{"compound": "Ca2In4S5O3", "space_group": "Cm", "method": "SOGGA", "electron effective mass m* [m_0]": 0.24}
{"compound": "La2ScInO6", "space_group": "R-3", "method": "r2SCAN", "remark": "doubtful", "electron effective mass m* [m_0]": 3.49}
{"compound": "MgGa2GeN4", "space_group": "I-42m", "method": "GLLB-SC", "electron effective mass m* [m_0]": 0.22}
{"compound": "Cs2Na2Cd2Te3Se", "space_group": "C2", "method": "r2SCAN", "electron effective mass m* [m_0]": 0.21}
{"compound": "NaLiCo2O4", "space_group": "R-3m", "system": "1 + 1 superlattice", "method": "r2SCAN", "electron effective mass m* [m_0]": 1.36}
{"compound": "SrCO3", "space_group": "R3m", "method": "mBJ", "electron effective mass m* [m_0]": 1.77}
{"compound": "YInO2S", "space_group": "P4mm", "method": "LAK", "electron effective mass m* [m_0]": 0.28}
{"compound": "RbHgAuS2", "space_group": "Cmme", "method": "vdW-DF-C09", "remark": "doubtful: it relaxed to a cell whose proportions differ from the given one's by over 8%", "electron effective mass m* [m_0]": 0.40}
{"compound": "In3AlP3Sb", "space_group": "R3m", "method": "MN15-L", "electron effective mass m* [m_0]": 0.16}
{"compound": "SrPtSO6", "space_group": "P312", "method": "PBEsol", "remark": "doubtful", "electron effective mass m* [m_0]": 3.34}
{"compound": "Pb4CdS3Se2", "space_group": "I4mm", "method": "r2SCAN", "electron effective mass m* [m_0]": 0.21}
{"compound": "GaAl3As3Sb", "space_group": "Amm2", "method": "TASK", "electron effective mass m* [m_0]": 0.13}
{"compound": "Rb2CaThO4", "space_group": "P2/m", "method": "PBEsol", "electron effective mass m* [m_0]": 0.62}
{"compound": "KZnSH", "space_group": "R-3m", "method": "MS0", "electron effective mass m* [m_0]": 0.27}
{"compound": "CdGa4P4Te", "space_group": "R3m", "method": "r2SCAN", "electron effective mass m* [m_0]": 0.14}
{"compound": "K2MgI4", "space_group": "I4/mmm", "method": "r2SCAN", "electron effective mass m* [m_0]": 0.64}
{"compound": "BaPtS6", "space_group": "P-1", "method": "MS2", "remark": "doubtful", "electron effective mass m* [m_0]": 0.93}
{"compound": "KNa2As", "space_group": "Fm-3m", "method": "LDA", "electron effective mass m* [m_0]": 0.08}
{"compound": "LiHfIrSn", "space_group": "F-43m", "method": "HLE17", "remark": "doubtful", "electron effective mass m* [m_0]": 0.61}
{"compound": "RbMg4Bi3", "space_group": "P4/mmm", "method": "r2SCAN+D4", "electron effective mass m* [m_0]": 0.37}
{"compound": "Zn7S2Te5", "space_group": "R3m", "method": "PBEsol", "electron effective mass m* [m_0]": 0.11}
{"compound": "Pb2Sn2CdTe5", "space_group": "P3m1", "method": "PBEsol", "electron effective mass m* [m_0]": 0.17}
{"compound": "Ga2AsPSe6Te2", "space_group": "P1", "method": "PBEsol", "electron effective mass m* [m_0]": 0.83}
{"compound": "Si2STe3", "space_group": "Cm", "method": "LDA", "remark": "doubtful: the gap is so narrow that the bands may be inverted", "electron effective mass m* [m_0]": 0.39}
{"compound": "Hf2PtS2Se4", "space_group": "P3m1", "method": "LDA", "remark": "doubtful: the gap is so narrow that the bands may be inverted", "electron effective mass m* [m_0]": 0.52}
{"compound": "HgZn5S5Se", "space_group": "P3m1", "method": "r2SCAN", "electron effective mass m* [m_0]": 0.18}
{"compound": "CuIn4AlTe8", "space_group": "P-42m", "method": "PBEsol", "remark": "doubtful: two programs disagree under PBEsol", "electron effective mass m* [m_0]": 0.28}
{"compound": "YAlO3", "space_group": "Pmc21", "method": "r2SCAN", "remark": "doubtful", "electron effective mass m* [m_0]": 0.89}
{"compound": "ScIn2AlN4", "space_group": "I-4", "method": "r2SCAN", "electron effective mass m* [m_0]": 0.32}
{"compound": "Na2In3Br2Cl3", "space_group": "Cm", "method": "r2SCAN+SOC", "remark": "doubtful", "electron effective mass m* [m_0]": 0.46}
{"compound": "BaSrCaB2O6", "space_group": "Cm", "method": "TASK", "electron effective mass m* [m_0]": 0.78}
{"compound": "KTlSn2Br6", "space_group": "R3", "method": "vdW-DF-cx", "remark": "doubtful: it relaxed to a cell whose proportions differ from the given one's by over 8%", "electron effective mass m* [m_0]": 1.02}